- Cs4KBaNi6O12 (P-1, #2), temperature: 300: Boltzmann equation in r²SCAN+U mean fractional linewidth ⟨Γ/ω⟩ at T = 300 K from the r2SCAN+U phonon Boltzmann equation 2.05 %, κC/(κP + κC) at T = 300 K (r2SCAN+U phonon BTE) 30.62 %
- Tl3Cu2V2O8 (P-1, #2): r²SCAN+U modulus of elasticity in shear 11 GPa, Young's modulus of elasticity 29 GPa
- ScMg3B8 (Fmmm, #69): r2SCAN plasma energy ħω_p (r2SCAN) 4.19 eV, ρ(300 K) for 8 nm × 8 nm wire from r2SCAN 37.2 μΩ cm, Ziman resistivity ρe-ph at T = 77 K (r²SCAN) 0.41 μΩ cm, r2SCAN Drude scattering time τ at 300 K 11.8 fs, phonon-limited (1/ρ)(dρ/dT) at T = 300 K 0.608 % per K, ratio of the largest to the smallest principal resistivity calculated with r2SCAN 1.30
- VMo2 (P-3m1, #164): PBEsol electrical resistivity at 300 K 4.9 μΩ cm